DFT results

Compound, Case, Functional, Remark, ΔE_sw (switching barrier) [meV per formula unit]
Ti-alloyed polar Pca2₁ HfO2 with Ti on 6.25% of cation sites, "(001) film, -3% biaxial strain, one Hf30Ti2O64 SQS, lowest-barrier unconstrained switching path found, 32 f.u.", LDA, not checked against measurements; the path passes a structure below both polar states, 28.4